Relaxed structures from a DFT study of O on N's site in Si2N2O (Cmc21)

They can include metastable forms and reference structures, such as a clean host or a free molecule. Learned potentials proposed many of the starting structures, and made any amorphous part.

A periodic cell (N63O33Si64, charge -3), relaxed in HSE06:
160
Lattice="4.4423 8.2515 -9.7118 -4.4423 -8.2515 -9.7118 -13.327 -2.7505 0" pbc="T T T"
N -1.934 -0.667 -18.702
O -12.769 -1.993 -17.516
Si -1.583 -0.887 -17.021
Si -7.321 -0.82 -16.981
Si -12.041 -3.46 -16.869
O -13.483 -4.323 -16.755
Si -10.519 -0.791 -16.83
O -8.873 -1.114 -16.73
N -2.641 -2.063 -16.26
N -6.365 -2.068 -16.241
N -2.009 0.609 -16.246
N -6.919 0.686 -16.218
Si -11.662 -2.073 -15.02
Si -10.48 -4.689 -14.603
Si -7.324 -4.686 -14.579
Si -6.015 -1.927 -14.561
Si -2.883 -1.915 -14.571
Si -1.479 0.811 -14.627
Si -10.449 0.828 -14.545
Si -7.317 0.834 -14.548
O 0.089 1.144 -14.539
O -8.882 -4.428 -14.322
O -4.453 -1.605 -14.261
O -8.868 1.187 -14.269
N -10.837 -0.686 -13.866
N -10.874 -6.19 -13.797
N -11.255 -3.393 -13.813
N -6.395 -3.443 -13.819
N -2.491 -3.424 -13.8
N -6.946 -0.689 -13.812
N -1.923 -0.681 -13.833
N -6.372 2.061 -13.792
N -2.417 2.053 -13.822
Si -7.35 -6.338 -12.163
Si -11.713 -3.531 -12.199
Si -10.481 -0.834 -12.22
Si -1.543 -0.824 -12.166
Si -2.844 1.915 -12.163
Si -10.502 -6.302 -12.139
Si -6.015 -3.593 -12.146
Si -2.85 -3.582 -12.12
Si -7.331 -0.838 -12.141
Si -6.009 1.924 -12.113
Si -1.572 4.677 -12.141
Si 1.577 4.663 -12.144
O -13.296 -3.865 -11.951
O -8.926 -6.589 -11.927
O -4.438 -3.866 -11.905
O -8.899 -1.139 -11.903
O -4.42 1.607 -11.928
O -0.002 4.362 -11.898
N -11.374 -7.57 -11.365
N -10.87 -4.808 -11.366
N -6.929 -4.842 -11.39
N -11.363 -2.058 -11.375
N -6.415 -2.093 -11.386
N -2.467 -2.057 -11.39
N -10.845 0.665 -11.388
N -6.91 0.651 -11.377
N -1.931 0.678 -11.392
N -2.485 3.426 -11.394
N 1.964 6.157 -11.388
N -15.281 -7.568 -11.343
N -6.412 3.399 -11.341
O -4.518 -6.936 -10.035
Si -6.023 -7.409 -9.781
Si -14.914 -7.456 -9.655
Si -11.764 -7.417 -9.697
Si -10.465 -4.666 -9.711
Si -7.309 -4.692 -9.717
Si -11.738 -1.92 -9.717
Si -6.016 -1.94 -9.72
Si -2.858 -1.911 -9.723
Si -10.455 0.82 -9.723
Si -7.295 0.81 -9.705
Si -1.561 0.836 -9.722
Si -6.045 3.579 -9.65
Si -2.88 3.578 -9.723
Si -1.571 6.337 -9.712
Si 1.593 6.331 -9.722
O -13.328 -7.092 -9.465
O -8.883 -4.352 -9.489
O -4.443 -1.598 -9.51
O -8.877 1.115 -9.493
O 0.012 1.14 -9.475
O -4.44 3.862 -9.482
O 0.009 6.631 -9.488
Si -16.412 -10.169 -9.332
N -6.953 -6.197 -8.963
N -6.376 -3.451 -8.96
N -2.48 -3.392 -8.953
N -6.948 -0.715 -8.955
N -1.952 -0.658 -8.959
N -6.357 2.014 -8.954
N -2.472 2.08 -8.963
N -1.963 4.83 -8.965
N 1.958 4.818 -8.952
N -11.357 -8.918 -8.942
N -10.841 -6.167 -8.937
N -11.361 -3.416 -8.931
N -10.843 -0.674 -8.935
N -6.942 4.748 -8.859
N -15.295 -8.891 -8.849
Si -7.296 -6.367 -7.291
Si -10.459 -6.316 -7.265
Si -11.75 -3.568 -7.261
Si -5.99 -3.6 -7.286
Si -2.838 -3.529 -7.279
Si -10.469 -0.823 -7.263
Si -7.314 -0.846 -7.281
Si -1.575 -0.799 -7.286
Si -6.021 1.931 -7.266
Si -2.878 1.925 -7.295
Si -1.584 4.67 -7.294
Si 1.545 4.662 -7.282
O -13.329 -3.888 -7.053
O -4.431 1.552 -7.065
O -0.025 4.279 -7.087
O -8.885 -6.614 -7.044
O -4.415 -3.869 -7.043
O -8.894 -1.152 -7.041
N -15.163 -7.401 -6.518
N -6.897 -4.855 -6.533
N -10.842 -4.814 -6.495
N -11.372 -2.072 -6.489
N -6.405 -2.101 -6.525
N -2.538 -1.997 -6.536
N -6.922 0.641 -6.522
N -10.858 0.675 -6.501
N -1.914 0.714 -6.536
N -6.412 3.387 -6.523
N -2.516 3.438 -6.542
Si -7.277 -4.705 -4.864
Si -6.026 -1.927 -4.855
Si -2.88 -1.915 -4.857
Si -7.32 0.822 -4.862
Si -1.559 0.826 -4.857
Si -10.45 -4.675 -4.817
Si -11.734 -1.935 -4.801
Si -10.473 0.81 -4.823
O -8.856 -4.398 -4.627
O -4.456 -1.599 -4.61
O -8.896 1.114 -4.623
O 0.01 1.126 -4.602
N -6.389 -3.437 -4.101
N -2.497 -3.41 -4.094
N -6.946 -0.689 -4.095
N -1.949 -0.681 -4.116
N -2.48 2.066 -4.11
N -11.346 -3.432 -4.042
N -10.849 -0.681 -4.038
Si -7.324 -0.817 -2.421
Si -1.582 -0.832 -2.438
Si -11.73 -3.531 -2.328
Si -10.496 -0.872 -2.326
O -13.333 -3.856 -2.204
O -8.884 -1.114 -2.177
N -6.395 -2.067 -1.672
N -2.116 0.616 -1.699
N -11.313 -2.106 -1.532

A periodic cell (N63O33Si64, charge -1), relaxed in HSE06:
160
Lattice="4.4423 8.2515 -9.7118 -4.4423 -8.2515 -9.7118 -13.327 -2.7505 0" pbc="T T T"
N -1.979 -0.692 -18.66
Si -10.495 -0.886 -17.299
Si -11.786 -3.632 -16.964
Si -7.422 -0.831 -17.023
Si -1.587 -0.844 -16.99
O -13.364 -3.967 -16.708
O -8.943 -1.306 -16.728
N -11.382 -2.126 -16.26
N -6.401 -2.034 -16.264
N -6.991 0.686 -16.266
N -2.533 -2.071 -16.234
N -1.943 0.676 -16.245
Si -10.503 0.764 -14.651
Si -10.453 -4.685 -14.571
Si -7.307 -4.67 -14.571
Si -11.739 -1.951 -14.613
Si -6.032 -1.903 -14.592
Si -2.886 -1.914 -14.56
Si -7.358 0.832 -14.591
Si -1.559 0.828 -14.575
O -8.935 1.127 -14.385
O -8.879 -4.375 -14.319
O -4.459 -1.596 -14.323
O 0.01 1.123 -14.33
N -10.823 -6.194 -13.818
N -11.371 -3.449 -13.809
N -6.392 -3.416 -13.824
N -2.49 -3.41 -13.794
N -10.849 -0.705 -13.82
N -6.953 -0.668 -13.823
N -1.962 -0.668 -13.811
N -6.436 2.071 -13.811
N -2.479 2.075 -13.815
Si -10.417 -6.318 -12.158
Si -6.002 -3.567 -12.154
Si -10.467 -0.833 -12.156
Si -7.323 -0.828 -12.154
Si 1.573 4.659 -12.162
Si -7.274 -6.32 -12.146
Si -11.747 -3.583 -12.141
Si -2.858 -3.555 -12.119
Si -1.57 -0.803 -12.143
Si -6.037 1.92 -12.143
Si -2.881 1.933 -12.148
Si -1.577 4.674 -12.138
O -8.845 -6.602 -11.925
O -13.327 -3.873 -11.908
O -4.43 -3.879 -11.905
O -8.892 -1.148 -11.911
O -4.455 1.601 -11.932
O -0.003 4.35 -11.906
N -11.248 -7.6 -11.403
N -10.819 -4.822 -11.38
N -6.896 -4.82 -11.387
N -11.368 -2.078 -11.375
N -6.395 -2.067 -11.395
N -2.499 -2.033 -11.378
N -10.844 0.669 -11.383
N -6.946 0.67 -11.383
N -1.951 0.703 -11.383
N -6.398 3.415 -11.367
N -2.516 3.441 -11.383
N 1.951 6.167 -11.389
N -15.232 -7.504 -11.338
O -13.088 -6.444 -9.92
Si -11.693 -7.304 -9.769
Si -14.584 -7.062 -9.789
Si -6.033 -7.434 -9.699
Si -7.3 -4.671 -9.723
Si -10.42 -4.649 -9.709
Si -11.746 -1.923 -9.707
Si -6.028 -1.927 -9.721
Si -2.886 -1.864 -9.71
Si -10.47 0.828 -9.71
Si -7.325 0.804 -9.711
Si -1.57 0.863 -9.713
Si -6.046 3.532 -9.69
Si -2.899 3.605 -9.71
Si 1.544 6.323 -9.716
Si -1.62 6.38 -9.715
Si -16.188 -10.182 -9.485
O -8.856 -4.275 -9.511
O -4.461 -1.576 -9.477
O -8.895 1.147 -9.474
O 0.007 1.153 -9.476
O -4.475 3.889 -9.458
O -0.031 6.658 -9.485
O -4.478 -7.116 -9.433
N -11.447 -8.857 -8.989
N -6.98 -6.188 -8.957
N -6.375 -3.437 -8.968
N -2.423 -3.345 -8.969
N -6.974 -0.71 -8.96
N -6.361 2.003 -8.954
N -2.483 2.106 -8.952
N 1.928 4.817 -8.95
N -2 4.868 -8.958
O -14.209 -8.292 -8.867
N -10.696 -6.169 -8.943
N -11.357 -3.421 -8.939
N -10.842 -0.674 -8.937
N -1.969 -0.628 -8.949
N -7.049 4.676 -8.94
Si -10.446 -6.335 -7.259
Si -7.318 -6.333 -7.275
Si -11.743 -3.571 -7.267
Si -6.002 -3.578 -7.299
Si -2.834 -3.588 -7.313
Si -10.471 -0.821 -7.262
Si -7.325 -0.843 -7.281
Si -1.569 -0.818 -7.285
Si -6.003 1.89 -7.279
Si -2.861 1.933 -7.281
Si -1.601 4.705 -7.293
Si 1.547 4.671 -7.274
O -13.321 -3.88 -7.063
O -4.426 -3.85 -7.109
O -0.03 4.356 -7.064
O -8.88 -6.648 -6.955
O -8.898 -1.137 -7.026
O -4.426 1.583 -7.039
N -15.356 -7.661 -6.596
N -10.842 -4.82 -6.503
N -6.918 -4.822 -6.532
N -11.367 -2.071 -6.488
N -6.402 -2.084 -6.531
N -2.464 -2.079 -6.529
N -10.863 0.678 -6.497
N -6.929 0.654 -6.525
N -1.935 0.69 -6.523
N -6.396 3.381 -6.517
N -2.504 3.446 -6.532
Si -7.308 -4.675 -4.861
Si -6.011 -1.929 -4.863
Si -2.858 -1.943 -4.863
Si -7.311 0.818 -4.856
Si -1.559 0.818 -4.852
Si -10.47 -4.667 -4.826
Si -11.735 -1.915 -4.806
Si -10.467 0.829 -4.821
O -8.884 -4.377 -4.614
O -4.435 -1.61 -4.638
O -8.885 1.138 -4.623
O 0.011 1.129 -4.598
N -2.504 -3.464 -4.128
N -6.39 -3.432 -4.101
N -6.937 -0.691 -4.11
N -1.944 -0.691 -4.096
N -2.46 2.078 -4.104
N -11.344 -3.405 -4.032
N -10.853 -0.659 -4.022
Si -7.288 -0.817 -2.431
Si -1.562 -0.831 -2.42
Si -11.728 -3.529 -2.344
Si -10.455 -0.795 -2.327
O -13.313 -3.858 -2.17
O -8.863 -1.079 -2.167
N -6.4 -2.077 -1.676
N -1.954 0.672 -1.665
N -11.328 -2.047 -1.524

A periodic cell (N63O33Si64, charge +1), relaxed in HSE06:
160
Lattice="4.4423 8.2515 -9.7118 -4.4423 -8.2515 -9.7118 -13.327 -2.7505 0" pbc="T T T"
N -1.968 -0.659 -18.65
Si -11.734 -3.561 -16.996
Si -1.57 -0.884 -17.022
Si -10.437 -0.816 -17.002
Si -7.303 -0.828 -16.997
O -8.872 -1.141 -16.757
O -13.339 -3.776 -16.717
N -11.342 -2.067 -16.244
N -6.386 -2.071 -16.24
N -2.503 -2.057 -16.235
N -6.93 0.677 -16.234
O -2.002 0.666 -16.224
Si -10.467 -4.674 -14.569
Si -7.32 -4.674 -14.573
Si -11.736 -1.919 -14.584
Si -6.022 -1.926 -14.567
Si -2.883 -1.938 -14.556
Si -10.459 0.834 -14.568
Si -7.314 0.824 -14.564
Si -1.572 0.83 -14.516
O -0.012 1.159 -14.457
O -8.894 -4.351 -14.342
O -4.445 -1.602 -14.327
O -8.886 1.139 -14.323
N -10.837 -6.179 -13.81
N -11.39 -3.423 -13.816
N -6.397 -3.433 -13.812
N -2.49 -3.432 -13.811
N -10.856 -0.67 -13.807
N -6.936 -0.682 -13.809
N -1.948 -0.679 -13.829
N -6.392 2.07 -13.812
N -2.509 2.06 -13.822
Si -10.457 -6.329 -12.14
Si -7.316 -6.33 -12.146
Si -11.752 -3.576 -12.139
Si -6.015 -3.58 -12.143
Si -2.871 -3.585 -12.138
Si -10.462 -0.824 -12.138
Si -7.318 -0.832 -12.139
Si -1.572 -0.834 -12.136
Si -6.025 1.919 -12.139
Si -2.883 1.919 -12.13
Si -1.568 4.674 -12.135
Si 1.575 4.676 -12.14
O -8.885 -6.647 -11.897
O -13.328 -3.898 -11.918
O -4.443 -3.9 -11.905
O -8.892 -1.151 -11.908
O -4.449 1.597 -11.905
O 0.003 4.356 -11.896
N -15.272 -7.572 -11.386
N -11.377 -7.572 -11.383
N -10.829 -4.819 -11.382
N -6.93 -4.829 -11.38
N -11.385 -2.068 -11.384
N -6.397 -2.077 -11.382
N -2.499 -2.07 -11.391
N -10.832 0.684 -11.381
N -6.941 0.675 -11.383
N -1.945 0.679 -11.394
N -6.395 3.427 -11.384
N -2.496 3.427 -11.391
N 1.951 6.186 -11.38
Si -16.187 -10.173 -9.714
Si -14.892 -7.421 -9.716
Si -11.751 -7.425 -9.713
Si -6 -7.42 -9.727
Si -10.453 -4.674 -9.71
Si -7.304 -4.666 -9.717
Si -11.755 -1.921 -9.711
Si -6.014 -1.921 -9.714
Si -2.87 -1.923 -9.714
Si -10.453 0.83 -9.712
Si -7.313 0.824 -9.711
Si -1.572 0.828 -9.714
Si -6.016 3.572 -9.714
Si -2.874 3.578 -9.714
Si -1.577 6.328 -9.713
Si 1.559 6.328 -9.717
O -13.321 -7.1 -9.471
O -4.437 -7.109 -9.46
O -8.875 -4.377 -9.455
O -4.442 -1.606 -9.475
O -8.884 1.149 -9.465
O -0.001 1.146 -9.475
O -4.446 3.901 -9.476
O -0.003 6.653 -9.466
N -15.267 -8.93 -8.959
N -11.374 -8.93 -8.955
N -10.821 -6.186 -8.952
N -11.369 -3.428 -8.956
N -6.384 -3.434 -8.953
N -2.49 -3.43 -8.961
N -10.839 -0.673 -8.954
N -6.938 -0.685 -8.955
N -1.946 -0.68 -8.962
N -6.391 2.067 -8.956
N -2.499 2.069 -8.962
N -6.945 4.815 -8.957
N -1.948 4.819 -8.959
N -6.915 -6.184 -8.942
N 1.96 4.836 -8.95
Si -10.465 -6.334 -7.28
Si -7.356 -6.279 -7.311
Si -11.75 -3.576 -7.286
Si -5.994 -3.575 -7.287
Si -2.858 -3.574 -7.288
Si -10.458 -0.826 -7.284
Si -7.315 -0.833 -7.284
Si -1.567 -0.826 -7.289
Si -6.019 1.918 -7.285
Si -2.872 1.923 -7.288
Si -1.577 4.673 -7.286
Si 1.566 4.665 -7.287
O -8.875 -6.687 -7.022
O -13.321 -3.899 -7.049
O -4.431 -3.903 -7.042
O -8.887 -1.146 -7.043
O -4.446 1.616 -7.041
O -0.001 4.362 -7.043
N -15.267 -7.568 -6.529
N -6.899 -4.851 -6.517
N -10.819 -4.822 -6.532
N -11.378 -2.07 -6.528
N -6.401 -2.085 -6.525
N -2.489 -2.068 -6.531
N -10.831 0.687 -6.528
N -6.932 0.672 -6.526
N -1.948 0.681 -6.533
N -6.422 3.422 -6.526
N -2.494 3.43 -6.531
Si -10.46 -4.674 -4.855
Si -11.757 -1.923 -4.857
Si -6.013 -1.922 -4.855
Si -2.869 -1.919 -4.861
Si -10.452 0.822 -4.855
Si -7.311 0.824 -4.855
Si -1.573 0.831 -4.862
Si -7.311 -4.664 -4.848
O -8.881 -4.359 -4.631
O -4.442 -1.604 -4.624
O -8.883 1.148 -4.619
O -0.001 1.147 -4.616
N -11.377 -3.43 -4.1
N -6.382 -3.436 -4.099
N -2.492 -3.423 -4.099
N -10.833 -0.681 -4.1
N -6.936 -0.683 -4.099
N -1.951 -0.675 -4.102
N -2.498 2.072 -4.103
Si -11.755 -3.579 -2.429
Si -10.454 -0.829 -2.429
Si -7.313 -0.827 -2.427
Si -1.57 -0.828 -2.436
O -13.328 -3.893 -2.186
O -8.883 -1.149 -2.188
N -11.378 -2.071 -1.672
N -6.39 -2.072 -1.672
N -1.95 0.679 -1.671

A periodic cell (N63O33Si64, charge +1), relaxed in HSE06:
160
Lattice="4.4423 8.2515 -9.7118 -4.4423 -8.2515 -9.7118 -13.327 -2.7505 0" pbc="T T T"
N -1.99 -0.679 -18.674
Si -10.449 -0.808 -16.986
Si -7.309 -0.82 -16.997
Si -1.595 -0.827 -17.014
O -13.319 -3.905 -16.887
Si -11.759 -3.576 -16.946
O -8.886 -1.144 -16.757
N -11.383 -2.067 -16.259
N -6.396 -2.065 -16.24
N -2.476 -2.076 -16.237
N -6.934 0.686 -16.242
N -1.941 0.677 -16.246
Si -10.449 -4.666 -14.561
Si -7.307 -4.665 -14.569
Si -11.759 -1.912 -14.566
Si -6.013 -1.914 -14.57
Si -2.869 -1.922 -14.568
Si -10.46 0.839 -14.568
Si -7.316 0.834 -14.573
Si -1.58 0.83 -14.569
O -8.882 -4.343 -14.335
O -4.44 -1.596 -14.338
O -8.888 1.154 -14.335
O -0.003 1.152 -14.349
N -10.835 -6.173 -13.821
N -11.387 -3.425 -13.825
N -6.39 -3.421 -13.813
N -2.499 -3.431 -13.812
N -10.832 -0.676 -13.822
N -6.934 -0.669 -13.813
N -1.946 -0.678 -13.815
N -6.402 2.083 -13.811
N -2.502 2.072 -13.813
Si -10.457 -6.324 -12.145
Si -7.316 -6.319 -12.144
Si -11.76 -3.574 -12.144
Si -6.018 -3.57 -12.141
Si -2.878 -3.576 -12.142
Si -10.461 -0.824 -12.144
Si -7.318 -0.825 -12.144
Si -1.576 -0.826 -12.141
Si -6.027 1.92 -12.148
Si -2.878 1.928 -12.14
Si -1.58 4.679 -12.143
Si 1.56 4.675 -12.146
O -8.886 -6.647 -11.907
O -13.331 -3.892 -11.905
O -4.448 -3.895 -11.895
O -8.889 -1.14 -11.905
O -4.456 1.63 -11.886
O -0.01 4.353 -11.902
N -15.291 -7.582 -11.38
N -11.383 -7.565 -11.389
N -10.832 -4.815 -11.393
N -6.94 -4.813 -11.387
N -11.385 -2.066 -11.393
N -6.394 -2.061 -11.385
N -2.493 -2.073 -11.385
N -10.841 0.683 -11.391
N -6.947 0.688 -11.383
N -1.963 0.681 -11.387
N -6.416 3.438 -11.372
N -2.511 3.44 -11.383
N 1.936 6.184 -11.39
Si -16.203 -10.113 -9.74
Si -14.897 -7.411 -9.718
Si -11.754 -7.419 -9.716
Si -6.039 -7.437 -9.715
Si -10.459 -4.669 -9.718
Si -7.312 -4.664 -9.715
Si -11.765 -1.92 -9.719
Si -6.016 -1.914 -9.714
Si -2.874 -1.92 -9.715
Si -10.473 0.828 -9.718
Si -7.337 0.829 -9.718
Si -1.581 0.83 -9.716
Si -5.976 3.533 -9.741
Si -2.866 3.587 -9.711
Si -1.586 6.333 -9.715
Si 1.548 6.321 -9.721
O -13.33 -7.108 -9.473
O -8.886 -4.362 -9.472
O -4.444 -1.6 -9.474
O -8.9 1.157 -9.473
O -0.01 1.153 -9.479
O -4.456 3.941 -9.452
O -0.017 6.646 -9.475
O -4.434 -7.222 -9.436
N -15.271 -8.941 -8.953
N -11.388 -8.927 -8.958
N -10.838 -6.176 -8.961
N -6.909 -6.168 -8.956
N -11.383 -3.427 -8.964
N -6.399 -3.418 -8.957
N -2.5 -3.433 -8.958
N -10.842 -0.678 -8.962
N -6.93 -0.661 -8.955
N -1.954 -0.677 -8.958
N -2.512 2.076 -8.962
N -1.959 4.828 -8.953
N 1.936 4.822 -8.96
N -6.432 2.105 -8.947
O -6.887 4.839 -8.943
Si -10.454 -6.324 -7.292
Si -7.307 -6.323 -7.287
Si -11.758 -3.577 -7.292
Si -6.021 -3.571 -7.286
Si -2.879 -3.568 -7.285
Si -10.462 -0.827 -7.291
Si -7.319 -0.824 -7.286
Si -1.574 -0.824 -7.287
Si -6.02 1.918 -7.278
Si -2.871 1.928 -7.286
Si -1.575 4.681 -7.282
Si 1.57 4.671 -7.286
O -8.88 -6.646 -7.06
O -8.889 -1.142 -7.054
O -4.45 1.613 -7.062
O -13.33 -3.893 -7.047
O -4.448 -3.894 -7.049
O -0.003 4.366 -7.042
N -15.283 -7.565 -6.53
N -10.834 -4.818 -6.533
N -6.936 -4.818 -6.528
N -11.38 -2.071 -6.532
N -6.395 -2.063 -6.53
N -2.498 -2.066 -6.531
N -10.839 0.677 -6.529
N -6.949 0.69 -6.529
N -1.955 0.684 -6.531
N -6.38 3.445 -6.541
N -2.498 3.435 -6.531
Si -10.458 -4.668 -4.865
Si -7.316 -4.669 -4.858
Si -11.761 -1.919 -4.866
Si -6.019 -1.919 -4.858
Si -2.877 -1.917 -4.86
Si -10.464 0.829 -4.859
Si -7.321 0.831 -4.854
Si -1.577 0.833 -4.859
O -8.889 -4.351 -4.615
O -4.448 -1.597 -4.618
O -8.892 1.15 -4.615
O -0.004 1.147 -4.616
N -11.381 -3.425 -4.101
N -6.397 -3.426 -4.102
N -2.502 -3.426 -4.104
N -10.84 -0.681 -4.098
N -6.941 -0.674 -4.102
N -1.954 -0.675 -4.102
N -2.494 2.078 -4.103
Si -11.774 -3.578 -2.445
Si -10.448 -0.823 -2.436
Si -7.312 -0.822 -2.431
Si -1.587 -0.824 -2.432
O -13.337 -3.888 -2.178
O -8.886 -1.147 -2.185
N -11.363 -2.087 -1.656
N -6.4 -2.068 -1.674
N -1.944 0.69 -1.675

A periodic cell (N63O33Si64, net moment 1 μB), relaxed in HSE06:
160
Lattice="4.4423 8.2515 -9.7118 -4.4423 -8.2515 -9.7118 -13.327 -2.7505 0" pbc="T T T"
N -2.044 -0.688 -18.643
Si -11.748 -3.53 -17.039
Si -7.272 -0.811 -16.972
Si -1.584 -0.821 -16.994
Si -10.316 -0.757 -16.905
O -13.323 -3.839 -16.781
O -8.8 -1.178 -16.544
N -11.344 -2.009 -16.292
N -6.313 -2.047 -16.253
N -2.471 -2.082 -16.221
N -6.926 0.709 -16.248
N -1.955 0.685 -16.239
Si -10.455 -4.65 -14.597
Si -7.306 -4.656 -14.575
Si -11.74 -1.892 -14.602
Si -5.981 -1.917 -14.569
Si -7.299 0.834 -14.571
Si -1.563 0.834 -14.573
Si -2.843 -1.931 -14.549
Si -10.442 0.862 -14.525
O 0.012 1.164 -14.368
O -8.881 -4.342 -14.345
O -4.413 -1.61 -14.299
O -8.865 1.163 -14.294
N -10.837 -6.158 -13.838
N -11.368 -3.401 -13.838
N -6.377 -3.422 -13.816
N -2.467 -3.436 -13.784
N -10.829 -0.661 -13.811
N -6.914 -0.676 -13.822
N -1.931 -0.673 -13.807
N -6.368 2.071 -13.827
N -2.481 2.078 -13.811
Si -10.456 -6.308 -12.169
Si -7.316 -6.312 -12.157
Si -11.745 -3.56 -12.161
Si -7.301 -0.83 -12.152
Si -6.007 1.917 -12.155
Si -5.996 -3.577 -12.144
Si -2.847 -3.591 -12.111
Si -10.449 -0.822 -12.141
Si -1.56 -0.822 -12.135
Si -2.866 1.925 -12.142
Si -1.582 4.677 -12.139
Si 1.559 4.677 -12.128
O -8.887 -6.604 -11.931
O -13.314 -3.88 -11.915
O -4.424 -3.896 -11.895
O -8.876 -1.144 -11.915
O -4.436 1.6 -11.905
O -0.012 4.35 -11.896
N -11.328 -7.578 -11.405
N -10.835 -4.809 -11.399
N -6.916 -4.82 -11.386
N -11.371 -2.063 -11.388
N -6.378 -2.07 -11.389
N -2.464 -2.077 -11.367
N -10.834 0.685 -11.384
N -6.93 0.677 -11.396
N -1.947 0.683 -11.38
N -6.404 3.42 -11.411
N -2.501 3.433 -11.384
N 1.917 6.182 -11.371
N -15.265 -7.591 -11.32
Si -16.344 -10.203 -9.801
Si -11.693 -7.369 -9.739
Si -6.146 -7.448 -9.715
Si -14.746 -7.297 -9.697
Si -7.315 -4.653 -9.721
Si -10.435 -4.646 -9.73
Si -11.753 -1.917 -9.716
Si -6.003 -1.923 -9.717
Si -2.855 -1.913 -9.7
Si -10.455 0.83 -9.713
Si -7.308 0.826 -9.724
Si -1.571 0.842 -9.71
Si -6.032 3.581 -9.741
Si -2.888 3.585 -9.716
Si -1.623 6.34 -9.714
Si 1.522 6.312 -9.703
O -13.21 -6.807 -9.629
O -4.58 -7.189 -9.493
O -8.875 -4.264 -9.515
O -4.43 -1.61 -9.472
O -8.881 1.145 -9.48
O 0.003 1.161 -9.478
O -4.461 3.903 -9.493
O -0.049 6.635 -9.468
N -11.434 -8.903 -8.958
N -10.725 -6.174 -8.972
N -7.012 -6.173 -8.957
N -11.385 -3.428 -8.964
N -6.369 -3.432 -8.958
N -10.826 -0.679 -8.958
N -6.926 -0.679 -8.965
N -6.388 2.072 -8.975
N -2.496 2.083 -8.957
N -6.969 4.819 -9.007
N -1.982 4.835 -8.952
N 1.943 4.816 -8.953
N -2.453 -3.415 -8.931
N -1.945 -0.663 -8.948
O -14.693 -8.66 -8.782
Si -10.427 -6.31 -7.287
Si -7.315 -6.317 -7.271
Si -11.752 -3.568 -7.29
Si -5.993 -3.571 -7.287
Si -2.846 -3.559 -7.263
Si -10.447 -0.825 -7.286
Si -7.301 -0.819 -7.293
Si -1.568 -0.808 -7.277
Si -6.017 1.947 -7.301
Si -2.87 1.942 -7.284
Si -1.556 4.683 -7.292
Si 1.584 4.668 -7.277
O -8.873 -1.141 -7.051
O 0.011 4.337 -7.06
O -8.874 -6.636 -6.975
O -13.324 -3.883 -7.04
O -4.419 -3.89 -7.047
O -4.445 1.633 -7.046
N -6.394 3.466 -6.559
N -15.246 -7.528 -6.478
N -10.821 -4.808 -6.547
N -6.914 -4.812 -6.528
N -11.371 -2.063 -6.531
N -6.377 -2.062 -6.534
N -2.494 -2.046 -6.518
N -10.823 0.677 -6.521
N -6.93 0.694 -6.542
N -1.948 0.7 -6.528
N -2.488 3.451 -6.533
Si -10.445 -4.674 -4.876
Si -7.303 -4.667 -4.858
Si -11.751 -1.921 -4.858
Si -6.018 -1.916 -4.859
Si -7.308 0.838 -4.871
Si -1.569 0.841 -4.857
Si -2.876 -1.904 -4.849
Si -10.446 0.822 -4.848
O -8.876 -4.345 -4.63
O -4.448 -1.594 -4.61
O -8.877 1.151 -4.621
O 0.004 1.152 -4.619
N -11.397 -3.452 -4.139
N -6.391 -3.422 -4.1
N -2.492 -3.404 -4.079
N -10.829 -0.68 -4.088
N -6.944 -0.673 -4.112
N -1.959 -0.662 -4.1
N -2.484 2.089 -4.108
Si -11.784 -3.613 -2.476
Si -10.473 -0.84 -2.408
Si -7.319 -0.82 -2.438
Si -1.603 -0.833 -2.428
O -13.357 -3.923 -2.209
O -8.892 -1.134 -2.173
N -11.434 -2.102 -1.748
N -6.416 -2.071 -1.675
N -2.018 0.662 -1.679
